Computed values

La₂C₂I (P3₁21) by DFT-r2SCAN → net spin moment 0.00 Bohr magnetons per atom
PdAg (P4/nmm) by DFT-PBEsol → net spin moment 0.00 Bohr magnetons per atom
ZrPCl (Pmmn) by DFT-r2SCAN → net spin moment 0.00 Bohr magnetons per atom
GeS (P63mc) by DFT-r2SCAN → net spin moment 0.00 Bohr magnetons per atom
Mg₂SiO₄ (P-3m1) by DFT-r2SCAN → net spin moment 0.00 Bohr magnetons per atom
TlAuCl₄ (C2/c) by optB86b-vdW → net spin moment 0.00 Bohr magnetons per atom
CaI2 (Pbca) by DFT-r2SCAN → net spin moment 0.00 Bohr magnetons per atom
Ac3InO6 (R-3) by DFT-r2SCAN → net spin moment 0.00 Bohr magnetons per atom